r²SCAN gives ordered ZnS0.5Se0.5 (#8) a calculated largest gap near EF of 2.176 eV and a calculated HOMO-LUMO energy gap ΔEHL of 2.176 eV.
HSE06 predicts that a neutral Se interstitial in Cd4Se3Te (Amm2) (32-atom cell, from the pure elements) (remark: doubtful: it includes the strain energy of another functional's geometry) has a defect formation energy of 1.29 eV.